First-principles data

[r2SCAN+rVV10] interstitial H near the interface of amorphous HfO2 on monolayer WSe2, 0.3 Å into the monolayer WSe2 from interface 1, bonded to 1 O at charge +1, bonded to 1 Hf at charge -1 (remark: one site in one model; its depth differs with its charge; the same calculation in HSE06 missed its lab check): CTL (+1/-1) referenced to the VBM of single-layer WSe2 = 1.02 eV